First-principles data

- Cd2SnSiP4 [I-4], (100) surface, 11.5 Å film: r²SCAN+SOC (remark: doubtful: it includes the strain energy of another functional's geometry) surface energy 0.9 J/m^2